Formula	System	Method	Remark	Result
gaseous WClBr	name: bromochlorotungsten	ωB97M-V//ωB97X-D3(BJ)	a ground state's spin is unsure	W 5d character of the vertically ionized orbital 69 %; Br 4p character of the vertically ionized orbital 16 %; Cl 3p character of the vertically ionized orbital 13 %; RMS radius of the orbital vacated by vertical ionization 1.7 Å
reaction Mo(N(CH3)2)2N* → Mo(N(CH3)2)N* + N(CH3)2* on Mo/N-terminated β-Mo2N(001)	-	harmonic transition-state theory on r²SCAN+rVV10//rev-vdW-DF2	the same calculation in rev-vdW-DF2 missed its lab check on barriers	log10 of the forward rate constant in s⁻¹ at 200 °C -2.9; log10 of the forward rate constant in s⁻¹ at 300 °C 0.0; log10 of the forward rate constant in s⁻¹ at 400 °C 2.0; log10 of the reverse rate constant in s⁻¹ at 300 °C, per site at unit coverages 5.0